DFT results

Formula, Symmetry, System, Method, Energy relative to the P-6m2 ordering with 25% unlike pairs [meV atom⁻¹]
orthorhombic HfWN2 (hafnium tungsten nitride), "Ama2, no. 40", -, DFT-PBE, -76.15
Ta2AsP, Imm2, -, PET-OMAD-S (machine-learned potential), 22.51
hexagonal TaNbN2 (tantalum niobium nitride), "P-6m2, no. 187", P-6m2 order with 62% unlike pairs, PET-MAD-S 1.6 (machine-learned potential), -2.301